compound; system; method; remark; standard Gibbs free energy change at 25 °C [kJ/mol]
the aqueous conversion of [RuO(SO4)(H2O)4] (octahedral, triplet, ligand bound by 1 sulfuryl O) to [RuO(SO4)(H2O)3] (octahedral, triplet, ligand bound by 2 sulfuryl O); "balanced by liquid water; ligand, in any protonation state: sulfate"; ωB97M-V/SMD//B3LYP-D4 with no outer waters; not checked against measurements; 9.6
aqueous conversion of [Mn(C6H5O7)(H2O)3] (octahedral, quintet, ligand bound by 1 alcohol O and 2 carboxyl O, protonated at carboxyl O) to [Mn(C6H5O7)(H2O)2] (square pyramidal, quintet, ligand bound by 1 alcohol O and 2 carboxyl O, protonated at carboxyl O); "balanced by liquid water; ligand, in any protonation state: citrate"; PBE0-D3(BJ)/SMD//B3LYP-D4 with no outer waters; not checked against measurements; 12.7
aqueous conversion of [Ce(C2H3O2)2(OH)(H2O)3] (square antiprismatic, doublet, ligand bound by 4 carboxyl O) to [Ce(C2H3O2)2(OH)(H2O)3] (pentagonal bipyramidal, doublet, ligand bound by 3 carboxyl O); ligand, in any protonation state: acetate; ωB97M-V/SMD//B3LYP-D4 with 12 explicit outer waters and a learned potential's vibrations; "not checked against measurements; unsure by about 10 kJ/mol"; 2.0
the aqueous conversion of [Co(C7H3NO4)(H2O)3] (distorted octahedral, quartet, ligand bound by 2 carboxyl O and 1 ring N) to [Co(C7H3NO4)(H2O)4] (octahedral, quartet, ligand bound by 1 carboxyl O and 1 ring N); "balanced by liquid water; ligand, in any protonation state: dipicolinate"; r2SCAN-D4/SMD//B3LYP-D4 with no outer waters; not checked against measurements; 17.9
aqueous conversion of [La(HO2)2(OH)(H2O)3] (roughly dodecahedral, singlet, ligand bound by 2 O and 2 OH, protonated at coordinated O ×2) to [La(HO2)2(OH)(H2O)4] (dodecahedral, singlet, ligand bound by 2 O and 1 OH, protonated at O and coordinated O); "balanced by liquid water; ligand, in any protonation state: peroxide"; ωB97M-V/SMD//B3LYP-D4 with no outer waters; not checked against measurements; 16.8
the aqueous conversion of [Pd(C2H4NO2)2] (square planar, singlet, ligand bound by 2 amine N and 2 carboxyl O) to [Pd(C2H4NO2)2(H2O)] (square planar, singlet, ligand bound by 2 amine N and 1 carboxyl O); "balanced by liquid water; ligand, in any protonation state: glycinate"; PBE0-D3(BJ)/SMD//B3LYP-D4 with no outer waters; not checked against measurements; 33.3
aqueous conversion of [Ce(C2H6O7P2)(H2O)7]²⁺ (tricapped trigonal prismatic, singlet, ligand bound by 2 phosphoryl O, protonated at alcohol O and phosphoryl O ×2) to [Ce(C2H6O7P2)(H2O)6]²⁺ (square antiprismatic, singlet, ligand bound by 2 phosphoryl O, protonated at alcohol O and phosphoryl O ×2); "balanced by liquid water; ligand, in any protonation state: 1-hydroxyethane-1,1-diphosphonate"; ωB97M-V/SMD//B3LYP-D4 with no outer waters; not checked against measurements; -11.8
aqueous conversion of [Mn(C3H4N2)2(H2O)4]²⁺ (octahedral, sextet, ligand bound by 2 ring N, protonated at ring N ×2) to [Mn(C3H4N2)2(H2O)5]²⁺ (pentagonal bipyramidal, sextet, ligand bound by 2 ring N, protonated at ring N ×2); "balanced by liquid water; ligand, in any protonation state: imidazole"; LC-ωPBE-D3(BJ)/SMD//B3LYP-D4 with no outer waters; not checked against measurements; 26.4
the aqueous conversion of [Ce(C6H4O2)2(OH)(H2O)]²⁻ (roughly trigonal prismatic, doublet, ligand bound by 4 phenolic O) to [Ce(C6H4O2)2(OH)]²⁻ (square pyramidal, doublet, ligand bound by 4 phenolic O); "balanced by liquid water; ligand, in any protonation state: catecholate"; PBE0-D3(BJ)/SMD//B3LYP-D4 with no outer waters; not checked against measurements; -1.2
the aqueous conversion of [Cd(C6H5O2)(H2O)4]⁺ (distorted octahedral, singlet, ligand bound by 1 phenolic O and 1 phenolic OH, protonated at coordinated phenolic O) to [Cd(C6H5O2)(H2O)3]⁺ (trigonal bipyramidal, singlet, ligand bound by 1 phenolic O and 1 phenolic OH, protonated at coordinated phenolic O); "balanced by liquid water; ligand, in any protonation state: catecholate"; PBE0-D3(BJ)/SMD//B3LYP-D4 with no outer waters; not checked against measurements; 6.2
aqueous conversion of [Ge(HPO4)(H2PO4)(OH)3(H2O)]²⁻ (octahedral, singlet, ligand bound by 2 phosphoryl O, protonated at phosphoryl O ×3) to [Ge(HPO4)2(OH)2]²⁻ (tetrahedral, singlet, ligand bound by 2 phosphoryl O, protonated at phosphoryl O ×2); "balanced by liquid water; ligand, in any protonation state: phosphate"; ωB97M-V/SMD//B3LYP-D4 with no outer waters; not checked against measurements; -16.3
aqueous conversion of [Hf(C2H3O2)2(OH)4]²⁻ (distorted pentagonal bipyramidal, singlet, ligand bound by 3 carboxyl O) to [Hf(C2H3O2)2(OH)4]²⁻ (octahedral, singlet, ligand bound by 2 carboxyl O); ligand, in any protonation state: acetate; r2SCAN-D4/SMD//B3LYP-D4 with no outer waters; not checked against measurements; -6.8
aqueous conversion of [Sr(C6H4O2)(OH)(H2O)6]⁻ (distorted capped square antiprismatic, singlet, ligand bound by 2 phenolic O) to [Sr(C6H4O2)(OH)(H2O)4]⁻ (capped trigonal prismatic, singlet, ligand bound by 2 phenolic O); "balanced by liquid water; ligand, in any protonation state: catecholate"; r2SCAN-D4/SMD//B3LYP-D4 with no outer waters; not checked against measurements; 15.4
aqueous conversion of [VF2(OH)2(H2O)2]⁻ (octahedral, triplet) to [VF2(OH)2(H2O)]⁻ (trigonal bipyramidal, triplet); reaction balanced with liquid water; ωB97M-V/SMD//B3LYP-D4 with 12 explicit outer waters and a learned potential's vibrations; "not checked against measurements; unsure by about 10 kJ/mol"; 16.0
aqueous conversion of [VO(C4H4O6)(OH)(H2O)2] (distorted octahedral, singlet, ligand bound by 1 alcohol O and 1 carboxyl O, protonated at alcohol O and carboxyl O) to [VO(C4H5O6)(OH)2] (tetrahedral, singlet, ligand bound by 1 alcohol O, protonated at alcohol O and carboxyl O ×2); "balanced by liquid water; ligand, in any protonation state: L-tartrate"; r2SCAN-D4/SMD//B3LYP-D4 with no outer waters; not checked against measurements; 6.6
aqueous conversion of [Hf(C7H5O2)(OH)3(H2O)2] (distorted pentagonal bipyramidal, singlet, ligand bound by 2 carboxyl O) to [Hf(C7H5O2)(OH)3(H2O)3] (capped octahedral, singlet, ligand bound by 1 carboxyl O); "balanced by liquid water; ligand, in any protonation state: benzoate"; LC-ωPBE-D3(BJ)/SMD//B3LYP-D4 with no outer waters; not checked against measurements; 21.1
aqueous conversion of [TeO(C3H3O4)2(OH)3]⁻ (octahedral, singlet, ligand bound by 2 carboxyl O, protonated at carboxyl O ×2) to [Te(C3H2O4)(C3H3O4)(OH)4]⁻ (octahedral, singlet, ligand bound by 2 carboxyl O, protonated at carboxyl O); "balanced by liquid water; ligand, in any protonation state: malonate"; ωB97M-V/SMD//B3LYP-D4 with 12 explicit outer waters and a learned potential's vibrations; "not checked against measurements; unsure by about 10 kJ/mol"; 8.0
aqueous conversion of [Mn(C6H5O7)(OH)(H2O)4]²⁻ (distorted octahedral, sextet, ligand bound by 1 carboxyl O, protonated at alcohol O) to [Mn(C6H5O7)(OH)(H2O)]²⁻ (trigonal bipyramidal, sextet, ligand bound by 1 alcohol OH and 2 carboxyl O, protonated at coordinated alcohol O); "balanced by liquid water; ligand, in any protonation state: citrate"; ωB97M-V/SMD//B3LYP-D4 with no outer waters; not checked against measurements; -40.5
the aqueous conversion of [CuF(H2O)5]²⁺ (octahedral, triplet) to [CuF(H2O)5]²⁺ (octahedral, singlet); -; PBE0-D3(BJ)/SMD//B3LYP-D4 with no outer waters; not checked against measurements; 73.8
the aqueous conversion of [WF3(OH)(H2O)2] (octahedral, triplet) to [WF3(OH)(H2O)2] (octahedral, singlet); -; PBE0-D3(BJ)/SMD//B3LYP-D4 with no outer waters; not checked against measurements; 70.1
the aqueous conversion of [Ce(C2H3O3)(H2O)7]²⁺ (dodecahedral, doublet, ligand bound by 1 carboxyl O, protonated at alcohol O) to [Ce(C2H3O3)(H2O)8]²⁺ (capped square antiprismatic, doublet, ligand bound by 1 carboxyl O, protonated at alcohol O); "balanced by liquid water; ligand, in any protonation state: glycolate"; r2SCAN-D4/SMD//B3LYP-D4 with no outer waters; "not checked against measurements; Ce's f orbital was held fixed, which can move it by several kJ/mol"; 11.3
aqueous conversion of [Sc(C3H3O4)(H2O)5]²⁺ (pentagonal bipyramidal, singlet, ligand bound by 2 carboxyl O, protonated at carboxyl O) to [Sc(C3H3O4)(H2O)6]²⁺ (capped octahedral, singlet, ligand bound by 1 carboxyl O, protonated at carboxyl O); "balanced by liquid water; ligand, in any protonation state: malonate"; ωB97M-V/SMD//B3LYP-D4 with 12 explicit outer waters and a learned potential's vibrations; "not checked against measurements; unsure by about 10 kJ/mol"; 22.0
aqueous conversion of [CeF2(OH)(H2O)5]⁺ (dodecahedral, singlet) to [CeF2(OH)(H2O)4]⁺ (capped trigonal prismatic, singlet); reaction balanced with liquid water; PBE0-D3(BJ)/SMD//B3LYP-D4 with no outer waters; not checked against measurements; -6.2
the aqueous conversion of [Ga(C9H6NO)(H2O)4]²⁺ (octahedral, singlet, ligand bound by 1 phenolic O and 1 ring N) to [Ga(C9H7NO)(OH)(H2O)4]²⁺ (octahedral, singlet, ligand bound by 1 phenolic O, protonated at ring N); "balanced by liquid water; ligand, in any protonation state: 8-hydroxyquinolinate"; PBE0-D3(BJ)/SMD//B3LYP-D4 with no outer waters; not checked against measurements; 24.6
aqueous conversion of [LaBr(H2O)7]²⁺ (dodecahedral, singlet) to [LaBr(H2O)8]²⁺ (capped square antiprismatic, singlet); reaction balanced with liquid water; ωB97M-V/SMD//B3LYP-D4 with 12 explicit outer waters and a learned potential's vibrations; "not checked against measurements; unsure by about 10 kJ/mol; a species often fell apart among outer waters"; 15.0
aqueous conversion of [Cu(C6H5O3)(H2O)4]⁺ (octahedral, doublet, ligand bound by 1 carbonyl O and 1 phenolic O) to [Cu(C6H5O3)(H2O)3]⁺ (square pyramidal, doublet, ligand bound by 1 carbonyl O and 1 phenolic O); "balanced by liquid water; ligand, in any protonation state: maltolate"; ωB97M-V/SMD//B3LYP-D4 with 12 explicit outer waters and a learned potential's vibrations; "not checked against measurements; unsure by about 10 kJ/mol"; 12.0
aqueous conversion of [Ce(C4H5NO4)(H2O)6]⁺ (tricapped trigonal prismatic, doublet, ligand bound by 1 amine N and 2 carboxyl O) to [Ce(C4H6NO4)(OH)(H2O)6]⁺ (square antiprismatic, doublet, ligand bound by 1 carboxyl O, protonated at amine N); "balanced by liquid water; ligand, in any protonation state: L-aspartate"; PBE0-D3(BJ)/SMD//B3LYP-D4 with no outer waters; not checked against measurements; 22.4
the aqueous conversion of [Ta(C2H4O2)(OH)4]⁻ (distorted octahedral, singlet, ligand bound by 2 alcohol O) to [TaO(C2H5O2)(OH)3(H2O)]⁻ (octahedral, singlet, ligand bound by 1 alcohol O, protonated at alcohol O); "balanced by liquid water; ligand, in any protonation state: ethylene glycol"; ωB97M-V/SMD//B3LYP-D4 with no outer waters; not checked against measurements; 23.8
aqueous conversion of [Fe(C6H9N3O2)(OH)(H2O)3]²⁺ (octahedral, sextet, ligand bound by 1 carboxyl O and 1 ring N, protonated at amine N and ring N) to [Fe(C6H10N3O2)(OH)2(H2O)3]²⁺ (octahedral, sextet, ligand bound by 1 carboxyl O, protonated at amine N and ring N ×2); "balanced by liquid water; ligand, in any protonation state: L-histidinate"; ωB97M-V/SMD//B3LYP-D4 with 12 explicit outer waters and a learned potential's vibrations; "not checked against measurements; unsure by about 10 kJ/mol"; 4.0
aqueous conversion of [Cu(C2H3O3)(H2O)] (distorted T-shaped, singlet, ligand bound by 1 alcohol OH and 1 carboxyl O, protonated at coordinated alcohol O) to [Cu(C2H3O3)(H2O)2] (T-shaped, singlet, ligand bound by 1 carboxyl O, protonated at alcohol O); "balanced by liquid water; ligand, in any protonation state: glycolate"; ωB97M-V/SMD//B3LYP-D4 with no outer waters; not checked against measurements; 1.0
the aqueous conversion of [MoO(C3H2O4)(H2O)3] (distorted octahedral, singlet, ligand bound by 2 carboxyl O) to [Mo(C3H2O4)(OH)2(H2O)2] (octahedral, triplet, ligand bound by 2 carboxyl O); "balanced by liquid water; ligand, in any protonation state: malonate"; r2SCAN-D4/SMD//B3LYP-D4 with no outer waters; not checked against measurements; -28.2
aqueous conversion of [Pt(CH2N5)(OH)(H2O)2] (square planar, singlet, ligand bound by 1 ring N) to [Pt(CH3N5)(OH)2(H2O)] (square planar, singlet, ligand bound by 1 ring N, protonated at ring N); "balanced by liquid water; ligand, in any protonation state: 5-aminotetrazolate"; ωB97M-V/SMD//B3LYP-D4 with no outer waters; not checked against measurements; 9.7